r2SCAN predicts that GeSiO4 [Cmmm] (temperature: 300, grain: 20) has a c-axis κ_lat at 300 K from first-principles Boltzmann transport (r²SCAN) of 67.64 W m⁻¹ K⁻¹. r2SCAN gives MgNiF₆ [R3̄] (temperature: 300) a c-axis κ_lat at 300 K from first-principles Boltzmann transport (r²SCAN) of 12.24 W m⁻¹ K⁻¹.